Calculated properties

Within LDA, Ir1 La1 P1 in #109 is found to have an electronic DOS in a window of about ±0.2 eV centered on the Fermi energy of 0.598 states/eV per atom.

Rb1 Te1 in #55 was studied in r²SCAN+D3(BJ) (remark: without LO-TO splitting), where its maximum zone-center phonon frequency (no LO-TO splitting) equals 166 cm⁻¹.

PbFCl-type lanthanum fluoride selenide in #129 was studied in GGA-PBEsol, where its θD^el equals 311.6 K.

Ba2 F2 Fe2 O1 S2 in #139 was studied in GGA-PBEsol, where its total magnetic moment per atom equals 0.83 μB per atom.